mono-Cl-terminated Si(100)-(2×1) (one Cl bonded to each dimer atom), etch step (*Ge)(*Si)(*SiCl)SiCl + HCl(g) → (*Ge)(*Si)SiCl2 + *SiHCl (HCl breaking the Si-Si dimer bond; Ge in place of one of the site's Si neighbours), periodic surface cell, 1.18 nm² in area / RPBE//r²SCAN+rVV10 (remark: r2SCAN+rVV10 missed its lab check on barriers; a lower path may exist) / activation energy Ea, referenced to the adsorbed state 2.28 eV / energy of the transition state relative to the isolated reactants 2.33 eV / transition-state energy relative to the final state, ETS − EFS 1.51 eV / effective activation energy Ea,eff (largest uphill climb from any state to a later one) 2.33 eV
hydroxylated α-cristobalite SiO2(101) with 4.9 single silanols per nm², etch step H(g) → H (on its neighbour O), with none of the surface's bonds parted (the first reaction of H• near the Si-O back bond of (*O)2(*S)SiF; S in place of one of the site's O neighbours), periodic surface cell, 1.63 nm² in area / RPBE//r²SCAN+rVV10 (remark: r2SCAN+rVV10 missed its lab check on barriers; another bond may react more easily; semilocal DFT tends to lower or remove radicals' barriers) / activation energy Ea, referenced to the adsorbed state 1.44 eV / energy of the transition state relative to the isolated reactants 1.50 eV / transition-state energy relative to the final state, ETS − EFS 0.66 eV / effective activation energy Ea,eff (largest uphill climb from any state to a later one) 1.50 eV
β-Si3N4(0001) with 6.0 OH and 6.0 NH per nm², carrying the product of O-H* + Ru(tmm)(CO)3 → O-Ru(CO)3(tmm·H)*, reaction Ru(CO)3(tmm·H)* + H2 → RuH(CO)3* + tmm·H2, 1.50 nm² of surface per supercell / rev-vdW-DF2//r²SCAN+rVV10 (remark: not checked against measurements; the slab has a lower form) / activation energy Ea referenced to the adsorbed state 1.25 eV / apparent barrier (transition state vs. separated reactants) 1.18 eV / reaction energy with the products still adsorbed, referenced to the separated reactants -0.67 eV / ΔE, separated reactants → separated products 0.53 eV / product desorption energy 1.20 eV
(001)-(2×1) surface of Si0.5Ge0.5 strained to silicon (−2.0%), hydrogen-terminated away from the reaction site, reaction Cl* + H* → HCl(g) (recombinative desorption) at the two atoms of one dimer (Ge-Cl and Ge-H), slab model with a 2.36 nm² lateral cell / r²SCAN+rVV10 (remark: this method missed its lab check on barriers; one random arrangement of the alloy) / forward activation energy 1.82 eV / ΔE‡_rev (adsorbed products) 0.01 eV / overall energy barrier including desorption (largest rise from any state to a later one) 2.11 eV